Calculated properties

Formula & Symmetry & Case & Functional & Remark & Specific surface energy [J/m2] \\
\hline
Sr4CaO5 & I4/m & (001) surface, 5.1 Å film & HSE06 & - & 0.53 \\
SrPtGe & P213 & (001) surface, 9.9 Å film & MS1 & doubtful: it includes the strain energy of another functional's geometry & 1.10 \\
orthorhombic NiCa2 & Cmcm, No. 63 & (001) facet, 9.9 Å film & r2SCAN & - & 0.71 \\
monoclinic AlCa2F8 & C2/m, No. 12 & (100) facet, 13.1 Å film & HSE06 & doubtful: it includes the strain energy of another functional's geometry & 0.57 \\
tetragonal Al2CuSe4 & I-42m, No. 121 & (101) facet, 14.3 Å film & optB86b-vdW & doubtful: it includes the strain energy of another functional's geometry & 0.75 \\
monoclinic PtHf2Ge2 & C2/m, No. 12 & (010) facet, 8.1 Å film & HSE06 & doubtful: it includes the strain energy of another functional's geometry & 1.99 \\
Ca5Mg & P-6m2 & (11-20) surface, 5.7 Å film & AM05 & doubtful: it includes the strain energy of another functional's geometry & 0.71 \\
WFePt2 & I4/mmm & (100) surface, 3.8 Å film & MACE-MPA-0 (machine-learned potential) & - & 2.29 \\
orthorhombic ordered Sc0.6Ga0.4N & Immm, No. 71 & (001) facet, 7.7 Å film & PET-OMAD-S (machine-learned potential) & - & 2.63 \\
cubic Al3V2 & P4132, No. 213 & (001) facet, 6.6 Å film & HSE06 & doubtful: it includes the strain energy of another functional's geometry & 1.82 \\
orthorhombic HgSe (mercury(II) selenide) & Pmn21, No. 31 & (100) facet, 7.9 Å film & PET-OMat-S (machine-learned potential) & doubtful: the cells may differ in a second way, such as a distortion that only some of them made, so their differences needn't come from the stated change & -0.08 \\
monoclinic KRbSb2S4 & C2, No. 5 & (100) facet, 19.0 Å film & r2SCAN & - & 0.26 \\